crystal & case & theory & remark & result \\
\hline
clean Co(0001) & Al atom (in CH3Al; bonded to C, and to 3 Co of the surface) of reacted AlMe3 (split into CH3Al (on Co) and 2 × CH3 (on Co)), at a coverage of 1.19/nm² & r²SCAN ΔSCF on r²SCAN+rVV10 geometries & not checked against measurements; other products may be lower & core-level Al 2p3/2 binding-energy shift (relative to Al bonded to 3 C in gaseous AlMe3, after adding the adsorbate-free surface's work function) -1.82 eV; initial-state part of the Al 2p3/2 shift (relative to Al bonded to 3 C in gaseous AlMe3, after adding the adsorbate-free surface's work function) 1.76 eV; final-state (screening) part of the Al 2p3/2 shift (relative to Al bonded to 3 C in gaseous AlMe3, after adding the adsorbate-free surface's work function) -3.58 eV \\
the reaction CC(O)CHCO* → OCCHCO* + C* on Ru(10-11) & - & rev-vdW-DF2 & not checked against measurements & reaction energy for separately adsorbed reactants and products -0.85 eV \\
parallel bilayer of WSi2N4 in AbBcBbA AbBcBbA stacking & site order: bottom to top, uppercase = anion & DFT (LDA) & not checked against measurements & energy relative to AbBcBbA BcCaCcB stacking 41.84 meV per unit cell; d_int (distance between the layers' facing atomic planes) 3.636 Å \\
hydroxylated monoclinic ZrO2(-111), with 4.5 bridging OH per nm² & tetrakis(ethylmethylamido)hafnium adsorbed, 1.33 nm² cell & r²SCAN+rVV10 & not checked against measurements; includes a rearrangement of the surface & non-dissociative adsorption energy (negative if bound) -2.36 eV \\